formula & space group & system & theory & remark & result \\
\hline
ZrO2 in the tetragonal P42/nmc phase with 6.25% titanium substitution on the cation sublattice & - & clamped to the polar phase's (001) plane at +1% biaxial strain, in its own lowest orientation, one quasi-random Zr30Ti2O64 cell & DFT (LDA) & not checked against measurements; the tetragonal cell is distorted, and is tetragonal only on average & smallest of the three pseudocubic lattice parameters 5.000 Å; middle pseudocubic lattice parameter 5.045 Å; longest pseudocubic lattice parameter 5.253 Å \\
TiSi2 & Fddd & free-standing 2.98 nm thick (001) film, with a the shortest axis and c the longest, 14 atomic layers, 300 K, current along [1-10] & DFT-r2SCAN & not checked against measurements & G_ball/W 18.1 G₀/nm; Sharvin conductance per unit cross section GSh/A 0.469 ×10¹⁵ S/m²; ballistic G/A as a fraction of the bulk value 0.754; conductivity relative to bulk at the same constant relaxation time 0.560 \\
freestanding (111)-oriented Hf0.5Zr0.5O2 thin film 5 cation layers thick, cut from the ferroelectric orthorhombic Pca2_1 phase & - & polar axis c, Hf and Zr in alternate planes, at +1.5% biaxial strain, bare & LDA on r2SCAN+rVV10 geometries & not checked against measurements; includes the effect of the field from its faces' net charge & surface excess energy per unit area, averaged over both sides and referenced to the equally strained crystal 1.586 J m⁻²; energy relative to the unstrained bulk monoclinic (P21/c) phase 542.2 meV per cation \\
clean (0001) surface of ruthenium & - & bis(ethylcyclopentadienyl)ruthenium adsorbed on a full inhibitor layer of butanoic acid (bound by nPrCOOH → C4H7O2* + ½ H2; 6.3 per nm²), 1.57 nm² cell, gas at 10 Pa & transition-state theory on rev-vdW-DF2//r2SCAN+rVV10 & not checked against measurements; with estimated vibrations & common logarithm of the fraction of sites occupied by the intact molecule at equilibrium at 250 °C, disregarding reactions -10.4 \\
WF6 adsorbed on the hydroxylated bixbyite In2O3 (111) surface (3.4 bridging OH nm⁻²) & - & coverage 0.56 per nm², reacted: split into WF5 (on O) and F (on In), 1 W-F bond opened & RPBE-D3//r2SCAN+rVV10 & not checked against measurements; other products may be lower & reactive chemisorption energy, gas-phase reference (negative = exothermic) -2.01 eV \\
gas-phase reaction AlF3 → AlF2 + F & - & - & a collision-limit estimate on ωB97M-V//PBE0-D3(BJ) & not checked against measurements & maximum possible log10 k∞ at 200 °C, k∞ in s⁻¹ -53.5; maximum possible log10 k∞ at 300 °C, k∞ in s⁻¹ -41.1; maximum possible log10 k∞ at 400 °C, k∞ in s⁻¹ -32.4 \\
scission of surface-bound MoO(C2H4)F3 into surface-bound MoOF3 and C2H4 on Mo(110) & - & - & harmonic transition-state theory on rev-vdW-DF2 & this method missed its lab check on barriers & 200 °C forward rate constant, log10(k/s⁻¹) 10.6; 300 °C forward rate constant, log10(k/s⁻¹) 10.9; 400 °C forward rate constant, log10(k/s⁻¹) 11.2; log10 of the reverse rate constant in s⁻¹ at 300 °C, per site at unit coverages 6.2 \\
amorphous In-Ga-Zn oxide (In:Ga:Zn = 5:1:3) & - & O atom (bonded to 2 In, 1 Ga and 1 Zn at 2.05 to 2.13 Å), defect-free, quenched sample 3 & HSE06 on r2SCAN geometries & such values missed their lab check; a learned potential made the glass & C_Q (e²qQ/h) of ¹⁷O 2.84 MHz \\
t-HfO2 (101) slab in vacuum (P42/nmc, 5 cation layers) & - & indexed on a 3.6 × 3.6 × 5.2 Å cell, with 3 NH3 taken up on each face per 45 Å² cell & r2SCAN+rVV10 & not checked against measurements; it may have no barrier to the lower form; only metastable & ⟨M–O⟩ bond length of 4-coordinated surface O atoms 2.18 Å; average net atomic charge (Bader) of surface oxygen with 4 cation neighbors -1.34 e \\
the gas-phase dissociative ionization e⁻ + Sn(OMe)3 → Sn(OMe)2⁺ (rearranged) + OCH3 + 2 e⁻ & - & - & PBE0-D3(BJ)//ωB97X-D3(BJ) & not checked against measurements & 0 K thermochemical threshold energy 9.38 eV \\
Na + Rh system (two neutral atoms in free space) & - & lowest electronic state found, spin-unrestricted & scalar-relativistic r2SCAN & - & expectation value of the total spin-squared operator S² at r = 0.2 Å 2.00; expectation value of the total spin-squared operator S² at r = 0.25 Å 2.00; expectation value of the total spin-squared operator S² at r = 0.3 Å 0.00; expectation value of the total spin-squared operator S² at r = 0.35 Å 0.00; expectation value of the total spin-squared operator S² at r = 0.4 Å 0.00; expectation value of the total spin-squared operator S² at r = 0.45 Å 0.00 \\
SiIOH* → OH* + SiI* on Si-terminated tetragonal MoSi2(112) & - & - & harmonic transition-state theory on RPBE//rev-vdW-DF2 & the surface itself rearranges; no saddle, as the path falls straight to the products; further bonds break past the saddle & log10 of the reverse rate constant in s⁻¹ at 300 °C, per site at unit coverages 8.4 \\